Calculated properties

Q: What does DD-PBE0 on HSE06 geometries give for the C_O–Ga_Zr complex in monoclinic zirconium dioxide (charge +2, spin 1/2, on the O site with 3 Zr at a mean 2.09 Å, about C1 symmetry, nucleus: Zr with 7 O at 2.05 to 2.30 Å, 3.47 Å from the atom with the most spin)?
A: The ⁹¹Zr nuclear quadrupole coupling constant (NQCC) is -44.3 MHz and the site spin magnetisation (Voronoi-cell integration) is 0.012 electrons.